Task: estimate the first-order quasi-harmonic phonons in HSE06 (with r2SCAN's k-mesh correction) result for Ba3CrN3 (space group P63/m).
Answer: HSE06 volume at 300 K including vibrational effects 23.90 Å³/atom and degree of cancellation of the positive part of the thermal expansion by negative-γ phonon modes at 300 K with the HSE06 hybrid functional 4 %

Task: estimate the Eliashberg theory (on r2SCAN's linear response, with PBEsol's spin-orbit correction) result for Ru₂LuSi₂ (space group No. 139).
Answer: electronic heat capacity coefficient calculated with r2SCAN, after any correction for spin-orbit interaction 6.45 mJ/(mol K²), anisotropic Eliashberg Tc with the r2SCAN functional (incl. SOC correction, if any) 0.0 K, electron-phonon coupling strength 0.31, superconducting critical temperature Tc (isotropic Migdal–Eliashberg, r2SCAN, with any spin–orbit coupling correction) 0.0 K, λep⟨(ħω)²⟩ in r²SCAN, including any correction for spin–orbit coupling 211 meV² and ωln 18.4 meV

Q: What does DFT (r2SCAN) give for Pt₈ScP₂ (space group No. 12)?
A: The formation energy is -0.63 eV per atom.

Q: What does DFT (r2SCAN) give for Ho2Mn2C3 (space group C2/m)?
A: The shear modulus G is 79 GPa and the Young's modulus is 200 GPa.

Task: estimate the r2SCAN, for the best-conducting or the mean polarisation result for Nb₆GeC₃ (space group No. 11) (remark: above a zero of ε1 at 1.08 eV that is too damped to count).
Answer: lowest plasmon energy (best-conducting or mean polarization) 21.41 eV

Q: What does r2SCANh give for SnIn₂ZnO₆ (space group No. 146)?
A: The cell volume per atom is 11.9 Å³/atom.

Q: What does DFT (r2SCAN) give for Cr₆ZrSi₆ (space group No. 191)?
A: The bulk modulus B is 214 GPa.

Q: What does DFT (r2SCAN) give for zirconium germanate (space group No. 65)?
A: The formation energy is -2.65 eV per atom.

Q: What does r2SCAN+DMFT at 600 K with no U on the anions, paramagnetic, at long wavelengths give for nickel germanate (space group No. 227)?
A: The n(ω→0) from DMFT is 2.00.

Q: What does r2SCAN+U give for VCr₂Li₃O₆ (space group No. 12) (temperature: 300)?
A: The four-phonon contribution to the total scattering rate of heat-carrying phonons at 300 K (BTE, r2SCAN+U) is 10.8 % and the r2SCAN+U BTE phonon MFP at 50% thermal conductivity accumulation at 300 K is 20.5 nm.

Q: What does DFT (r2SCAN) give for MgLa₃O (space group No. 221)?
A: The line resistivity at 8 nm linewidth and 300 K (square cross-section, r2SCAN with any spin-orbit coupling correction) is 34.8 μΩ·cm, the Drude relaxation time at 300 K (r2SCAN, with any spin-orbit correction) is 9.8 fs, the phonon-limited resistivity at 77 K from the Ziman formula (r2SCAN, including any spin-orbit correction) is 5.02 μΩ·cm, the plasma frequency ωp (r²SCAN, with any spin-orbit correction) is 4.38 eV, the phonon-limited temperature coefficient of resistivity α (300 K) is 0.352 % per K and the maximum-to-minimum directional resistivity ratio from r2SCAN with any spin-orbit coupling correction is 1.00.

Q: What does TASK give for TiNa₂Rb₂O₄ (space group No. 121)?
A: The computed direct–fundamental bandgap difference (TASK) is 0.02 eV.

Task: estimate the r2SCAN+U result for WTaO₅ (space group No. 15).
Answer: calculated density 8.67 g cm⁻³ and energy relative to competing phases 29 meV/atom

Task: estimate the r2SCAN, from the Fermi surface result for Ru2Ge (space group Pnma).
Answer: mean plasma frequency 3.43 eV

Task: estimate the DFT (r2SCAN) result for Gd6WO12 (space group R-3).
Answer: calculated density 8.18 g cm⁻³, energy relative to competing phases -23 meV/atom and cohesive energy (E_coh) 6.99 eV per atom

Task: estimate the Boltzmann equation in r2SCAN result for SnGa₂O₄F₂ (space group No. 62).
Answer: fraction of the phonon thermal conductivity carried by interband tunneling at 300 K (r2SCAN BTE) 8.04 %, highest-to-lowest directional ratio of lattice thermal conductivity κl at 300 K obtained by solving the BTE with r2SCAN force constants 1.20, minimum over directions of the lattice thermal conductivity κl at 300 K from r2SCAN Boltzmann transport 5.48 W/m-K, average phonon linewidth-to-frequency ratio at 300 K from the Boltzmann transport equation with r2SCAN 1.70 % and average lattice thermal conductivity at 300 K (r2SCAN) 5.88 W/m-K

Task: estimate the r2SCAN+D4 result for La2Ge2Se (space group R-3m).
Answer: shear modulus G 27 GPa and Young's modulus 71 GPa

Q: What does r2SCAN+rVV10 give for lithium hexafluoroarsenate (space group No. 148)?
A: The magnetic moment is 0.00 Bohr magnetons per atom.

Task: estimate the DFT (r2SCAN) result for HgCu₂GeTe₄ (space group No. 82).
Answer: shear modulus G 22 GPa and Young's modulus 58 GPa

Task: estimate the r2SCAN+rVV10 result for InCd₂LiTe₄ (space group No. 121).
Answer: r2SCAN-BTE phonon thermal conductivity at 300 K, maximised over all directions 3.65 W/m-K

Task: estimate the Boltzmann equation in r2SCAN+rVV10 result for Sn₄GeTe₄Se (space group No. 160).
Answer: average phonon linewidth-to-frequency ratio at 300 K from the Boltzmann transport equation with r2SCAN 9.76 %

Task: estimate the DFT (r2SCAN) result for Mo₃B₄ (space group No. 71).
Answer: magnetic moment 0.00 Bohr magnetons per atom

Q: What does Boltzmann equation in the hybrid HSE06 give for Nb3Sb2Te5 (space group I-43m) (temperature: 300)?
A: The average lattice thermal conductivity at 300 K from the Boltzmann transport equation (HSE06) is 11.71 W/m-K, the lowest directional lattice thermal conductivity at 300 K from the Boltzmann transport equation with HSE06 is 11.71 W/m-K, the max/min LTC anisotropy at 300 K (DFT-HSE06 + BTE) is 1.00, the HSE06 mean relative line width of the phonon modes at 300 K from the Peierls-Boltzmann equation is 0.40 % and the HSE06 BTE fraction of phonon thermal conductivity arising from intermode tunneling at 300 K is 2.00 %.

Q: What does DFT (r2SCAN) give for Sr2TmTaO6 (space group P21/c)?
A: The calculated density is 7.46 g cm⁻³ and the energy relative to competing phases is -58 meV/atom.

Task: estimate the DFT (r2SCAN) result for a (001)-oriented surface of beta-dicalcium silicate.
Answer: surface energy per unit area 0.98 J/m²

Q: What does DFT (r2SCAN) give for a (101̄1)-oriented surface of α-manganese arsenide (space group No. 194)?
A: The surface energy per unit area is 0.94 J/m².

Task: estimate the DFT (r2SCAN) result for inverse perovskite InTi₃N.
Answer: solar-weighted absorptance of a planar surface 48 %, light transmittance τv of a layer of thickness 10 nm under daylight illumination 19 %, −ε1/ε2 at 633 nm 0.00, R(633 nm) 47 %, avg. imaginary dielectric constant from band-to-band transitions (800–2500 nm) 31.7 and volume-normalized absorption cross-section of a small spherical particle in water, averaged over λ = 700–1350 nm 5.7 μm² per μm³

Q: What does hybrid DFT (HSE06) give for NiSc7Br12 (space group R-3)?
A: The computed smallest direct gap is 1.09 eV.

Q: What does r2SCAN+D4 give for tellurantimony (antimony telluride) (temperature: 300)?
A: The c-axis lattice thermal conductivity at 300 K from the Boltzmann transport equation with r2SCAN is 0.61 W/m-K.
Experiment gives it a thermal conductivity of 1 W/(m K) (along c, bulk, approximate).

Q: What does PBEsol, from the optical spectrum give for Al₄V₂Sc (space group No. 139) (wavelength: 633, thickness: 10)?
A: The free-carrier plasma frequency ωp is 3.34 eV.

Q: What does DFT (r2SCAN) give for scandium(III) selenide (space group No. 62)?
A: The electronic contribution to the dielectric constant from r2SCAN is 10.03.

Task: estimate the DFT (r2SCAN) result for RhSrP (space group No. 198).
Answer: rms Fermi velocity 4.70 10⁵ m/s, a-axis plasma energy ħω_p 2.43 eV, plasma frequency along the b axis 2.43 eV and intraband plasma frequency for c-axis polarisation 2.43 eV